Computed values

r²SCAN predicts that monoclinic BaMgYWO<sub>6</sub> [Cm, #8] has an average Ba-site bond length (5 nearest neighbors) of 2.662 Å.